DFT results

Calculations on the activated complex in the gas-phase reaction between C₆H₅NH₂ and SiCl(OSiH₃)₃ yielding HCl and Si(OSiH₃)₃(NHC₆H₅) (singlet path, step 1 of 2; second reactant: a molecular model of a chloride; surface modeled: silica) with ωB97X-D3(BJ) yield a Si-N bond distance (bond that forms during the reaction) of 1.98 angstrom and a Mayer bond order for the silicon–nitrogen bond established in the course of the reaction of 0.69.

Calculations on HfCl4 adsorbed on a full inhibitor layer of acetic acid (bound by AcOH + OH* → C2H3O2* + H2O; 3.8 per nm²) on Ru(0001) surface covered by disordered RuO₂ with 3.8 OH/nm² (Ru native-oxide model) (1.57 nm² supercell) with transition-state theory on rev-vdW-DF2//r²SCAN+rVV10 (remark: not checked against measurements; its electronic state is in doubt; one patch of a glass that a learned potential made; with estimated vibrations) yield an Arrhenius activation energy Ea,des for desorption of the intact molecule, T = 250 °C of 1.51 eV, a log10[k_des,mol (s⁻¹)] at 150 °C of 0.7, a log10[k_des,mol (s⁻¹)] at 250 °C of 4.2 and a log10[k_des,mol (s⁻¹)] at 350 °C of 6.5.

With DFT-r2SCAN, we obtain for a Ga atom (bonded to 4 O; to 5 O without the defect; 2.05 Å from the defect) at an O vacancy holding one H (charge -1; as H on metal; the missing O was bonded to 2 Ga and 1 Zn; nearest metals Zn at 1.4 Å, Ga at 1.4 Å, Ga at 2.0 Å, Zn at 3.4 Å and Zn at 3.7 Å) in a-InGaZnO₄ cooled at a rate of 3 × 10¹² K/s (remark: not checked against measurements; a learned potential made the glass; it may ionize in a larger cell; metals trap two of the electrons, and in HSE06 such forms are almost never as stable as charge +1; without the cell's charged background, about 0.2 eV higher per unit of positive charge; with the core hole its sign may differ) an initial-state Ga 1s core-level shift (CLS) from the mean Ga binding energy in the defect-free film of 0.45 eV and an initial-state Ga 1s core-level binding energy shift relative to the same atom in the defect-free structure of 0.51 eV.

With DD-r²SCAN, we obtain for the lithium-nitrogen pair (Liᵢ–N_O) in monoclinic gallium oxide (minimum-energy configuration at every charge state) (remark: not checked against measurements) a V_rel (q = 0) of 8.9 Å3, a formation energy sensitivity to equibiaxial tensile strain in the (001) plane for the defect with charge 0, ∂E_form/∂ε of -222 meV/% and a strain coefficient of the formation energy for uniaxial stress along [100], tension positive, charge state q = 0 of -131 meV/%.

Calculations on A15 Mo₃Pt (at the r2SCAN equilibrium geometry) with r²SCAN + Boltzmann transport with a constant mean free path (remark: this method missed its lab check; the lattice has imaginary phonons at 295 K in one or more functionals; the bands' parts of the mean Hall coefficient nearly cancel, so unequal scattering could change even its sign) yield a Hall carrier density at 295 K from the absolute value of the average Hall coefficient of 13.7 ×10²² cm⁻³ and a Hall mobility per nanometre of carrier mean free path (T = 295 K) of 0.485 cm2/V·s.

Calculations on the reaction AlCl3* → AlCl2* + Cl* on Al-terminated Al3Ta(110) with harmonic transition-state theory on optB88-vdW//rev-vdW-DF2 (remark: the same calculation in rev-vdW-DF2 missed its lab check on barriers) yield a log10(kf/s⁻¹) at 200 °C of 7.5, a log10(kf/s⁻¹) at 300 °C of 8.5, a log10(kf/s⁻¹) at 400 °C of 9.2, a log10 of the reverse reaction rate per site in s⁻¹ at unit coverages and 300 °C of 12.1 and a base-10 logarithm of the reactive sticking coefficient at 300 °C of 0.0.

With DFT-r2SCAN, we obtain for a Ga atom (bonded to 5 O; 3.74 Å from the defect) at an O vacancy (charge 0; the missing O was bonded to 1 Ga and 3 Zn; nearest metals Zn at 1.5 Å, Ga at 1.7 Å, Zn at 1.8 Å, Zn at 2.5 Å and Ga at 3.3 Å) in a-Ga-Zn-O (cation ratio Ga:Zn = 1:1) (remark: such values missed their lab check; a learned potential made the glass) a nuclear quadrupole coupling constant C_Q of ⁷¹Ga of -24.0 MHz and an EFG tensor asymmetry of 0.49.

With r²SCAN + T-matrix and Boltzmann transport, we obtain for an iron interstitial (Feᵢ) in 4H-silicon carbide (P6₃mc) (4H polytype, +2 charge state, defect concentration 1×10²⁰ cm⁻³, free-carrier scattering neglected, directionally averaged) (remark: this method missed its lab check on dopants that give free carriers; the defect's scattering is probably a little low) a lattice contribution to the thermal conductivity at 200 K of 373 W m⁻¹ K⁻¹, a lattice contribution to the thermal conductivity at 400 K of 156 W m⁻¹ K⁻¹ and a lattice contribution to the thermal conductivity at 600 K of 105 W m⁻¹ K⁻¹.

Calculations on the etch step (*O)2SiF2 + CF4(g) → (*O)SiF3 + *OCF3 (CF4 breaking the Si-O back bond; once the site has reacted with 1 HF) on α-cristobalite SiO2(101) with 4.9 F per nm² (1.63 nm² cell) with transition-state theory on rev-vdW-DF2//r²SCAN+rVV10 (remark: r2SCAN+rVV10 missed its lab check on barriers) yield a decadic logarithm of the barrier-crossing frequency per vacant site in s⁻¹ from the gas at 1 Torr and 25 °C of -49.8, a decadic logarithm of the barrier-crossing frequency per vacant site in s⁻¹ from the gas at 1 Torr and 250 °C of -27.8, a decadic logarithm of the barrier-crossing frequency per vacant site in s⁻¹ from the gas at 1 Torr and 600 °C of -15.8, a decadic logarithm of the barrier-crossing rate constant in s⁻¹ from the adsorbed state at 25 °C of -41.8 and a decadic logarithm of the barrier-crossing rate constant in s⁻¹ from the adsorbed state at 250 °C of -19.0.

With RPBE//rev-vdW-DF2, we obtain for CHNH₂ on Si-terminated TaSi₂(101̄2) (remark: the same calculation in rev-vdW-DF2 missed its lab check; the surface itself rearranges) a formation energy (gas-phase references: CH₄, NH₃, H₂) of 1.71 eV.

Calculations on an O atom (neighbours Zn at 1.93 Å (which has 4 O), Zn at 2.00 Å (4 O), In at 2.10 Å (5 O), Zn at 2.16 Å (5 O); 2.53 Å from the defect) at an O vacancy (charge +2; the missing O was bonded to 3 In and 2 Zn; nearest metals In at 2.5 Å, In at 2.5 Å, Zn at 2.5 Å, In at 2.6 Å and Zn at 2.7 Å) in amorphous In-Zn oxide (In:Zn = 1:5) with HSE06 ΔSCF on r²SCAN geometries (remark: not checked against measurements; a learned potential made the glass; without the cell's charged background, about 0.2 eV higher per unit of positive charge) yield an O 1s chemical shift in binding energy, referenced to the average of all O sites in the defect-free film of 0.26 eV.

With ωB97M-V without VV10//ωB97X-D3(BJ), we obtain for gaseous PO(OMe)2 (name: dimethoxooxophosphorus) (remark: not checked against measurements) a mean electronic polarisability at zero frequency of 9.19 Å3.

With DFT-HSE06, we obtain for freestanding 2H-MoS₂ (monolayer, 2% biaxial tensile strain) with one adsorbed Au atom (remark: such sites, shapes and spins missed their lab check) a Δz of Au above the outermost atomic plane (q = 0) of 2.36 angstrom, a Bader charge of the Au atom in charge state 0 of -0.04 e, a net magnetic moment from spin at q = -1 of 0.0 Bohr magnetons, a minimum Au–S distance for defect charge -1 of 2.78 angstrom, a Δz of Au above the outermost atomic plane (q = -1) of 2.13 angstrom and a Bader charge of the Au atom in charge state -1 of -0.25 e.

Calculations on the gas-phase reaction Te(NCO)2 → Te(NCO) + NCO with a collision-limit estimate on ωB97M-V//PBE0-D3(BJ) (remark: not checked against measurements) yield a log₁₀ of the upper-bound high-pressure-limit rate coefficient in s⁻¹ at 200 °C of -8.6, a log₁₀ of the upper-bound high-pressure-limit rate coefficient in s⁻¹ at 300 °C of -3.9 and a log₁₀ of the upper-bound high-pressure-limit rate coefficient in s⁻¹ at 400 °C of -0.6.

Calculations on the divacancy (VGe–VGe) in diamond-cubic germanium (at the measured lattice, charge -2, spin 1, about C2h symmetry, nucleus: Ge with 4 Ge at 2.45 to 2.49 Å, 2.49 Å from the atom with the most spin, mean of 4 alike) with r²SCAN on HSE06 geometries (remark: the ground state is unsure; probably depends on the cell's size; the isotropic part lacks core polarization) yield an isotropic ⁷³Ge hyperfine constant of -4.60 MHz and a ⁷³Ge anisotropic hf coupling A_aniso (A∥ = A_iso + 2A_aniso) of -0.59 MHz.

Calculations on the second intermediate in the aqueous cleavage of the Si-N bond of Si(OH)3-N(SiH3)2 (a cluster model of silicon nitride) by water (helped by ethylenediamine) (3 further explicit waters, etchant at 1 mol/L, associative path; at this point: adduct) with ωB97M-V/SMD//B3LYP-D4 yield a Wiberg bond index of the Si–N bond to the leaving group of 0.37, an IAO charge on the central Si atom of 1.84 e and a net atomic charge of the leaving N from IAO population analysis of -1.12 e.

With harmonic transition-state theory on rev-vdW-DF2, we obtain for the elementary step CH₃CHCHCCH* → CH₃CCHCCH* + H* at the Al/Ir-terminated (110) surface of IrAl (remark: this method missed its lab check on barriers) a log10(kf/s⁻¹) at 200 °C of 6.4, a log10(kf/s⁻¹) at 300 °C of 7.7, a log10(kf/s⁻¹) at 400 °C of 8.6, a log10 of the reverse reaction rate per site in s⁻¹ at unit coverages and 300 °C of 4.3 and a base-10 logarithm of the reactive sticking coefficient at 300 °C of 0.0.

Calculations on an Ru atom dissolved interstitially in amorphous HfSiO₄ (net charge 0, mean of the cells) with DD-PBE0 on r²SCAN geometries (remark: not checked against measurements; a learned potential made the glass; an electronic state is unsure) yield a diffusion barrier for 10 Å of travel starting at the global-minimum site of 1.63 eV.

Calculations on the reaction Ru(dmbd)(CO)3 → Ru(dmbd)(CO)2* + CO (Ru(dmbd)(CO)3 = tricarbonyl(2,3-dimethylbutadiene)ruthenium) on amorphous TiO2 with 4.1 OH per nm² (1.46 nm² cell, gas at 10 Pa) with transition-state theory on r²SCAN+rVV10 (remark: this method missed its lab check on sticking probabilities; one patch of a glass that a learned potential made; with estimated vibrations) yield an Arrhenius Ea of the reaction from the adsorbed state at 250 °C of 1.76 eV, a log10 of the first-order pre-exponential factor for reaction of the adsorbed species in s⁻¹ at 250 °C of 13.2, a log10 of the rate constant from the adsorbed state in s⁻¹ at 250 °C of -3.7, a log10(k_rev/s⁻¹) at 250 °C of 8.5 and a log10 γ (γ = reaction probability per collision) at 250 °C of -13.3.

Calculations on the hydrogen-tantalum pair (Hᵢ–Ta_Hf) in monoclinic hafnium oxide (P2₁/c) (charge 0, C1 symmetry, local vibrational mode: the highest of 3, mainly a stretch of Ta-H) with RPBE at r²SCAN's lattice yield a vibrational frequency in the harmonic approximation of 1835 cm-1.

With DFT (LDA), we obtain for a (111) superlattice of perovskite SrTiO3 and BaTiO3 (1 and 3 cation planes in turn, stress-free, space group R3m, pseudocubic axes a ≤ b ≤ c) (remark: the same calculation in r2SCAN+rVV10 missed its lab check; the cell is polar, so this may be a frozen ferroelectric's response; omits the quantum motion that keeps real SrTiO3 non-polar) a soft-mode frequency ωs in the a direction of 88 cm-1, a frequency of the soft mode polarized along b of 89 cm-1, a soft-mode frequency along the c axis of 89 cm-1, a fraction of the a-axis ionic permittivity due to the soft mode of 0.32, a Δε_soft/ε_ion along b of 0.19 and a fractional soft-mode contribution to ε_ion along c of 0.19.

Calculations on O interstitial in a TaN(001)/amorphous Al₂O₃/TaN(001) stack with 4.8 additional O per nm² (distance to the outermost electrode plane 1.7 Å, interface 1, sheet density 8.0×10¹³ cm⁻²) with DFT-PBEsol (remark: one site in one model) yield a Bader electrons gained by the electrode from the defect of -0.97 and a net Bader charge of the O atom of -1.30 e.

Calculations on Al(CH₃)₂Cl(a) → Al(CH₃)₂(a) + Cl(a) on the Mo(321) facet with harmonic transition-state theory on rev-vdW-DF2 (remark: this method missed its lab check on barriers; it probably has a faster way to split; no saddle, as the path falls straight to the products) yield a log10 of the reverse reaction rate per site in s⁻¹ at unit coverages and 300 °C of 6.0 and a base-10 logarithm of the reactive sticking coefficient at 300 °C of 0.0.

Calculations on C₂H₅* dissociation into CH₃* + CH₂* on the silicon-terminated (210) surface of TiSi (b < c < a setting) with optB88-vdW//rev-vdW-DF2 (remark: not checked against measurements) yield a ΔE_rxn (species adsorbed separately) of 0.04 eV.